First-principles data

Compound, Space group, Case, experiment, Theory, Remark, Result
Ni6AuCu2Sn3, P-3m1, (0001)-plane biaxial strain: +2%, -, DFT (PBEsol), -, D(E) averaged from about 0.4 eV below to about 0.4 eV above EF 0.557 states/eV per atom; elastic strain energy 10.51 meV per atom; mean in-plane stress σ∥ (positive = tensile) 6.152 GPa
hcp Li, P63/mmc, -, -, PBE+D3(BJ), -, D(E) averaged from about 0.4 eV below to about 0.4 eV above EF 0.470 states/eV per atom
Pd5In3, Pbam, -, -, WC, -, D(E) averaged from about 0.4 eV below to about 0.4 eV above EF 0.347 states/eV per atom
Ti3CN2, P2_1/m, (001)-plane biaxial strain: -3%, -, rSCAN, -, D(E) averaged from about 0.4 eV below to about 0.4 eV above EF 0.335 states/eV per atom
ordered W0.5Mo0.5B2, P-3m1, (0001)-plane biaxial strain: +2.4%, -, DFT (PBE), -, D(E) averaged from about 0.4 eV below to about 0.4 eV above EF 0.283 states/eV per atom
PtNi3GeSi, P3m1, -, -, DFT (PBE), -, D(E) averaged from about 0.4 eV below to about 0.4 eV above EF 0.471 states/eV per atom
Al3B5P8, P3m1, -, -, DFT (r2SCAN), -, D(E) averaged from about 0.4 eV below to about 0.4 eV above EF 0.188 states/eV per atom
LaAl3C3, P6_3/mmc, at 6 gigapascals, -, rev-vdW-DF2, -, D(E) averaged from about 0.4 eV below to about 0.4 eV above EF 0.187 states/eV per atom
Nb2CuCo, P4/mmm, -, -, vdW-DF-cx, -, D(E) averaged from about 0.4 eV below to about 0.4 eV above EF 1.045 states/eV per atom; highest spin magnetic moment among all atomic sites 0.118 μ_B
Ti4CoNi3Si4, Pm, (001)-plane biaxial strain: +2%, -, DFT (PBEsol), -, D(E) averaged from about 0.4 eV below to about 0.4 eV above EF 0.676 states/eV per atom
BaPb3, Pm-3m, -, -, DFT (PBEsol), -, D(E) averaged from about 0.4 eV below to about 0.4 eV above EF 0.451 states/eV per atom
ordered NiSi0.25Ge0.75, Pmn2_1, -, -, vdW-DF-cx, -, D(E) averaged from about 0.4 eV below to about 0.4 eV above EF 0.285 states/eV per atom
Y3Sc2InAs6, P3m1, -, -, WC, -, D(E) averaged from about 0.4 eV below to about 0.4 eV above EF 0.197 states/eV per atom
SnSi2, C2/m, at the lattice parameters of GeSi2, -, DFT (PBEsol), -, D(E) averaged from about 0.4 eV below to about 0.4 eV above EF 0.140 states/eV per atom
CoPdNi2Si8, Cm, (001)-plane biaxial strain: -1.6%, -, DFT (r2SCAN), -, D(E) averaged from about 0.4 eV below to about 0.4 eV above EF 0.190 states/eV per atom; elastic strain energy 4.826 meV per atom; mean in-plane stress σ∥ (positive = tensile) -3.588 GPa
TaNbO4, P21/c, -, -, DFT (PBEsol), -, D(E) averaged from about 0.4 eV below to about 0.4 eV above EF 0.437 states/eV per atom
Mo5B6, Cmmm, (001)-plane biaxial strain: +3%, -, DFT (PBEsol), "doubtful: the average over energy may be far from the value at the Fermi level itself, and can even change the other way", D(E) averaged from about 0.4 eV below to about 0.4 eV above EF 0.413 states/eV per atom
WV3SeTe7, Pm, (001)-plane biaxial strain: -0.5%, -, DFT (r2SCAN), -, D(E) averaged from about 0.4 eV below to about 0.4 eV above EF 0.613 states/eV per atom
Cs2AgSbBr6, P4/mmm, ordered P4/mmm structure with 33% unlike-atom pairs, -, DFT (PBEsol), -, D(E) averaged from about 0.4 eV below to about 0.4 eV above EF 0.114 states/eV per atom; ΔE relative to the Fm-3m configuration 41.36 meV per atom
HfZr2TiSi8, Amm2, -, -, DFT (r2SCAN), -, D(E) averaged from about 0.4 eV below to about 0.4 eV above EF 0.231 states/eV per atom
cubic perovskite SrCoO3, Pm-3m, FM, "SrCoO3 (cubic perovskite, Pm-3m): ordered moment = 2.5 μB (single crystal, for Co, high-pressure synthesis)", MS2, -, D(E) averaged from about 0.4 eV below to about 0.4 eV above EF 0.708 states/eV per atom; DOS spin polarization near EF -76.32 %; highest spin magnetic moment among all atomic sites 1.906 μ_B
ZrVSe4, Pc, -, -, PW91, -, D(E) averaged from about 0.4 eV below to about 0.4 eV above EF 0.360 states/eV per atom; DOS spin polarization near EF 71.72 %; highest spin magnetic moment among all atomic sites 1.253 μ_B
HfTa2TiO8, Cmmm, -, -, DFT (PBE), -, D(E) averaged from about 0.4 eV below to about 0.4 eV above EF 0.446 states/eV per atom; DOS spin polarization near EF 52.19 %; highest spin magnetic moment among all atomic sites 0.717 μ_B
Cr2MoN3, P-62m, ordered P-62m structure with 50% unlike-atom pairs, -, DFT (r2SCAN), -, D(E) averaged from about 0.4 eV below to about 0.4 eV above EF 0.657 states/eV per atom